DFT results

At the hybrid DFT (HSE06) level, a (0 1 0)-oriented surface of PdIrHf₂ in Cmcm (9.6 Å thick layer) shows an average DOS within approximately ±0.2 eV of the Fermi level of 0.582 states/eV per atom.
According to hybrid DFT (HSE06), a (0 1 0)-oriented surface of Cu₅PdY₆ in Cmmm (14.6 Å thick layer) has an average DOS within approximately ±0.2 eV of the Fermi level of 0.597 states/eV per atom.
At the HISS level, a (1 1 0)-oriented surface of RuHf₂ in P4/mmm (9.1 Å thick layer) shows an average DOS within approximately ±0.2 eV of the Fermi level of 0.532 states/eV per atom.
According to DFT (r2SCAN), a (010) film of Ag3O4 (about 9 Å thick, with S for the outermost O) has an average DOS within approximately ±0.2 eV of the Fermi level of 0.342 states/eV per atom.
According to hybrid DFT (HSE06), a (101̄0)-oriented surface of InAg in P6/mmm (13.1 Å thick layer) (remark: doubtful) has an average DOS within approximately ±0.2 eV of the Fermi level of 0.341 states/eV per atom.
According to SCAN+rVV10, a nanosheet of Al₂Ni₂Se₅ in P3̄m1 (2-layer stack) (remark: not the ground state; doubtful) has an average DOS within approximately ±0.2 eV of the Fermi level of 0.383 states/eV per atom.
According to hybrid DFT (HSE06), Sc₄BBrCl₄ in C2/m has an average DOS within approximately ±0.2 eV of the Fermi level of 0.330 states/eV per atom.
According to r2SCAN+D3(BJ)-ATM, a (101̄0)-oriented surface of Sn₂In₃PdCa₃ in P6̄2m (13.1 Å thick layer) (remark: doubtful) has an average DOS within approximately ±0.2 eV of the Fermi level of 0.476 states/eV per atom.
According to HISS, a slab cut parallel to the (112̄0) plane of Zn₂Au₄YMg (thickness ≈ 9 Å, Cu substituted for the outermost Au) has an average DOS within approximately ±0.2 eV of the Fermi level of 0.314 states/eV per atom.
According to DFT (LDA), a nanosheet of Ni₂TaTe₃ in P2₁/m (2-layer stack) has an average DOS within approximately ±0.2 eV of the Fermi level of 0.506 states/eV per atom.
At the DFT-PBEsol level, a (112̄0)-oriented surface of Al₄CoRh₂Ir in R3̄m (4.2 Å thick layer) shows an average DOS within approximately ±0.2 eV of the Fermi level of 0.835 states/eV per atom, a DOS spin polarization near EF of -23.09 % and a maximum local spin moment of 0.667 Bohr magnetons.
According to DFT-PBEsol, the (010) surface of Hf6In5Sb in Cmmm (19.8 Å film) has an average DOS within approximately ±0.2 eV of the Fermi level of 0.663 states/eV per atom.
At the mBEEF level, a (1 0 1)-oriented surface of Bi₂CuY in P4/nmm (8.1 Å thick layer) shows an average DOS within approximately ±0.2 eV of the Fermi level of 0.234 states/eV per atom.
According to r2SCAN+SOC, the (100) surface of WRu3 in I4/mmm (9.5 Å film) has an average DOS within approximately ±0.2 eV of the Fermi level of 0.937 states/eV per atom.
According to hybrid DFT (HSE06), ZnRu₄Ti₅ in P4/mmm has an average DOS within approximately ±0.2 eV of the Fermi level of 0.158 states/eV per atom.
At the DFT-PBEsol level, a (0 1 0)-oriented surface of C54 TiGe₂ (8.5 Å thick layer) shows an average DOS within approximately ±0.2 eV of the Fermi level of 0.533 states/eV per atom.
At the HSE12s level, the (010) surface of TiAlNb2C4 in C2/m (4.6 Å film) shows an average DOS within approximately ±0.2 eV of the Fermi level of 0.341 states/eV per atom.
According to hybrid DFT (HSE06), a slab cut parallel to the (110) plane of GaSc₃O (roughly 13 angstroms thick, using the ordered phase's crystallographic axes, outermost scandium atoms replaced by indium) has an average DOS within approximately ±0.2 eV of the Fermi level of 0.356 states/eV per atom.
According to HISS, a (1 0 0)-oriented surface of Cu₂BaSb₂ in P4/nmm (4.6 Å thick layer) has an average DOS within approximately ±0.2 eV of the Fermi level of 0.320 states/eV per atom.
At the hybrid DFT (HSE06) level, a slab cut parallel to the (010) plane of Al₃CuRu₂ (t_film ≈ 12 Å, surface ∥ parent {110}_cubic, outermost Ru → Ir) shows an average DOS within approximately ±0.2 eV of the Fermi level of 0.264 states/eV per atom.
At the rVV10 level, Sn₂NbS₆ in R3̄ shows an average DOS within approximately ±0.2 eV of the Fermi level of 0.309 states/eV per atom, a G_Hill of 19.65 GPa, an E_VRH of 50.01 GPa, a C11 of 111.2 GPa, a C12 of 33.88 GPa and a C13 of 17.74 GPa.
At the DFT (LDA) level, the (101) surface of Rh2CoAl3 in P4/mmm (11.1 Å film) shows an average DOS within approximately ±0.2 eV of the Fermi level of 0.360 states/eV per atom and a maximum local spin moment of 0.001 Bohr magnetons.
According to DFT-PBEsol, the (110) surface of Hf2VPt in P4/mmm (4.6 Å film) has an average DOS within approximately ±0.2 eV of the Fermi level of 1.289 states/eV per atom.
At the DFT-PBEsol level, the (110) surface of MnAuCuAl in F-43m (6.5 Å film) shows an average DOS within approximately ±0.2 eV of the Fermi level of 0.439 states/eV per atom and a maximum local spin moment of 3.866 Bohr magnetons.
According to hybrid DFT (HSE06), a (0001)-oriented surface of Nb₂Ta₂Hf in R3̄m (9.5 Å thick layer) has an average DOS within approximately ±0.2 eV of the Fermi level of 0.998 states/eV per atom.
At the hybrid DFT (HSE06) level, the (101) surface of MoCuAl4 in P4/mmm (16.9 Å film) shows an average DOS within approximately ±0.2 eV of the Fermi level of 0.455 states/eV per atom.
At the vdW-DF-cx level, a (1 1 0)-oriented surface of AlCuNiZr in F4̄3m (8.6 Å thick layer) shows an average DOS within approximately ±0.2 eV of the Fermi level of 0.662 states/eV per atom.
At the DFT (r2SCAN) level, MoRu2 in P63/mmc shows an average DOS within approximately ±0.2 eV of the Fermi level of 0.910 states/eV per atom.
At the r2SCAN+rVV10 level, a (1 1 0)-oriented surface of AlNi₂Mo in P4/mmm (3.8 Å thick layer) shows an average DOS within approximately ±0.2 eV of the Fermi level of 0.806 states/eV per atom.
At the hybrid DFT (HSE06) level, a (1 0 0)-oriented surface of AlZn₅Sr₆ in Cmmm (8.1 Å thick layer) shows an average DOS within approximately ±0.2 eV of the Fermi level of 0.758 states/eV per atom.
At the DFT-PBEsol level, a (112̄0)-oriented surface of Ga₂NiRh₃ in P3̄m1 (4.2 Å thick layer) (remark: doubtful) shows an average DOS within approximately ±0.2 eV of the Fermi level of 1.131 states/eV per atom.
At the PBEsol+SOC level, a (0 0 1)-oriented surface of VZrGe in I4/mmm (14.4 Å thick layer) shows an average DOS within approximately ±0.2 eV of the Fermi level of 0.666 states/eV per atom.